Simulation summary

formula  symmetry  system  method  result
trigonal Nb4C3Bi2  P-3m1, trigonal  (0001) surface plane  r2SCAN  work function 3.8 eV
hexagonal Y3IrIn5  P-62m, hexagonal  -  r2SCAN  volume 24 Å³ per atom
rhombohedral CaYZnSbTe2  R-3m, rhombohedral  -  r2SCAN  volume 31 Å³ per atom
rhombohedral La8O10F3  R-3m, rhombohedral  -  r2SCAN  shear modulus 40 GPa; Young's modulus 106 GPa